- Pca2₁ ZrO₂ with 3.12% Ba on cation sites, compensated by vacancies on 1.56% of O sites, fully relaxed at zero stress, one Zr₃₁BaO₆₃ special quasirandom structure, uniform switching path that exchanges the polar and spacer layers: DFT (LDA) (remark: the same calculation in r2SCAN+rVV10 missed its lab check; real films switch at far lower fields) forward-switching intrinsic Ec, from the steepest gradient of the energy–polarization path 8.7 MV/cm, Ec,int from the path's maximum slope, backward direction 6.3 MV/cm
- an extra La atom in amorphous SiO2, charge +1, Fermi level at mid-gap, mean over cells' lowest sites: PBEsol on r²SCAN geometries (remark: not checked against measurements; a learned potential made the glass) solution energy relative to bulk La -1.30 eV, E_sol vs. isolated La atom -6.05 eV
- wurtzite BeO in P63mc, vanadium (V, which isn't a vacancy) on Be's site: DFT-r2SCAN unpaired-spin count for q = +3 0.0, unpaired-spin count for q = +2 1, unpaired-spin count for q = +1 2, unpaired-spin count for q = 0 3, unpaired-spin count for q = -1 4, unpaired-spin count for q = -2 5
- aluminum nitride, O interstitial defect, charge -2, C3v symmetry, further mode above the host's phonon bands: the 3rd highest of 3, largest on an N with 4 Al as neighbours: DFT-r2SCAN vibrational frequency in the harmonic approximation 928 cm⁻¹
- amorphous In-Zn-O with In:Zn = 2:1, hydroxyl's O at interstitial H (charge -1; with two electrons trapped on metals): HSE06 ΔSCF on r²SCAN geometries (remark: a learned potential made the glass; without the cell's charged background, about 0.2 eV higher per unit of positive charge; most sites may ionize in a larger cell; some sites aren't minima in HSE06; most sites include a lasting rearrangement of the glass; most sites are probably less stable than at charge +1) ΔEB(O 1s) relative to the O average in the defect-free film (mean of 8 sites) 0.95 eV, ΔBE(O 1s) relative to the O mean in the defect-free film (min of 8 sites) 0.52 eV, maximum ΔEB(O 1s) over 8 sites, referenced to the mean for O in the defect-free film 1.34 eV
- amorphous In-Zn-O with In:Zn = 5:1, H atom (of a hydroxyl; nearest O at 0.995 and 1.74 Å; its O has In at 2.20 Å (which has 6 O), In at 2.23 Å (6 O), In at 2.29 Å (6 O)) at interstitial H (charge +1; as a hydroxyl; nearest metals In at 2.6 Å, In at 2.7 Å, In at 2.7 Å, In at 2.8 Å and In at 3.0 Å): LAK on r²SCAN geometries (remark: such values missed their lab check, which had only other elements; a learned potential made the glass) ²H QCC (C_Q) 0.203 MHz, electric field gradient asymmetry parameter 0.05
- amorphous HfO2 with 6.7 OH per nm², after replacing 1.7 OH per nm² by F, 1.20 nm² cell: r²SCAN+rVV10 (remark: from a provisional projection; one patch of a glass that a learned potential made) initial mean ICOHP of intact Hf–O backbonds, surface Hf later bonded to 1 added F -4.28 eV, mean ICOHP of the intact Hf–O back bonds after modification, for surface Hf bonded to 1 added F -4.31 eV
- half-Heusler MgNiBi in F4̄3m, cubic, Fuchs–Sondheimer p = 0, no grain-boundary scattering, averaged over orientations: PBEsol + a Boltzmann size-effect model (remark: not checked against measurements; its bulk resistivity comes from a calculation that missed its lab check) 295 K resistivity of a 5 nm-thick film 20.3 micro-ohm cm, 295 K resistivity of a 10 nm-thick film 15.1 micro-ohm cm, 295 K resistivity of a 20 nm-thick film 12.3 micro-ohm cm, 295 K resistivity of a 50 nm-thick film 10.7 micro-ohm cm
- disordered RuO2 layer on Ru(0001), with 3.8 OH per nm² (a model of ruthenium's native oxide), reaction MoCl5 → MoCl4* + Cl* at a full inhibitor layer of (dimethylamino)trimethylsilane (bound by SiMe3(NMe2) + H* → SiC3H9* + C2H7N; 2.5 per nm²), less one molecule per cell,, 1.57 nm² cell: optB88-vdW//r²SCAN+rVV10 (remark: not checked against measurements; its electronic state is in doubt; one patch of a glass that a learned potential made) TS energy relative to separated reactants -1.53 eV, barrier height measured from the adsorbed state 0.23 eV, TS energy on the inhibited surface relative to that on the uninhibited surface, each at its best site 0.46 eV, reaction energy from the separated reactants to the adsorbed products -1.51 eV
- non-crystalline Ga₂O₃, Ga atom (bonded to 4 O at 1.79 to 1.97 Å), sample 2, generated by quenching, no defect introduced: HSE06 on r²SCAN geometries (remark: such values missed their lab check; a learned potential made the glass) ⁷¹Ga C_Q 36.2 MHz
- otherwise clean Si(001)-2×1, with its top three layers of Ge, reaction H* + H* → H2(g) (recombinative desorption) at the two atoms of one dimer (Ge-H and Ge-H), 2.36 nm² cell: transition-state theory on r²SCAN+rVV10 (remark: this method missed its lab check on barriers; a higher saddle may lie on the way; other bonds change too; the surface rearranged as it relaxed) log10 of k in 1/s for the activated step at a temperature of 400 °C -0.6, log10 of k in 1/s for the activated step at a temperature of 600 °C 2.7, log10 of k in 1/s for the activated step at a temperature of 800 °C 4.7, log10 of k in 1/s for the activated step at a temperature of 1000 °C 6.2
- amorphous Al₂O₃ surface with an OH density of 7.2 nm⁻², reaction O-H* + Ru(C6H6)(chd) → O-Ru(C6H6)(chd·H)* (Ru(C6H6)(chd) = (benzene)(1,3-cyclohexadiene)ruthenium), A = 1.11 nm², P = 10 Pa: transition-state theory on optB88-vdW//r²SCAN+rVV10 (remark: r2SCAN+rVV10 missed its lab check on sticking probabilities; a lower path may exist; one patch of a glass that a learned potential made; other bonds change too; the slab has a lower form) decadic logarithm of the reverse reaction rate constant, k in s⁻¹, at 250 °C 5.7
- GeHCl + Cl⁺ + 2e⁻ channel in the electron ionization of gas-phase GeHCl₂: CCSD(T)//ωB97X-D3(BJ) (remark: not checked against measurements) 0 K thermochemical threshold energy 15.42 eV
- monoclinic (P21/c) HfO₂ with La on 3.12% and Gd on 3.12% of cation sites and compensating vacancies on 1.56% of O sites, zero stress, one Hf₃₀LaGdO₆₃ special quasirandom structure (SQS): DFT-r2SCAN (remark: not checked against measurements) relative energy (polar Pca2_1 phase = 0) -40.2 meV per formula unit
- alpha-GeSe in Pnma, Cl on Se's site: r²SCAN+rVV10 with HSE06 band edges (remark: this method missed its lab check) highest thermodynamically stable charge state 1 e, minimum stable charge q_min -1 e
- titanium disilicide in Fddd, orthorhombic, C54-type, b < a < c setting, uniaxial deformation normal to the (100) plane, zero transverse strain: DFT-r2SCAN (remark: not checked against measurements) theoretical strength in uniaxial strain, taken at the first true-stress peak 21.0 GPa, ε_eng at peak tensile stress 11.2 %, ideal strength divided by the uniaxial-strain modulus 0.064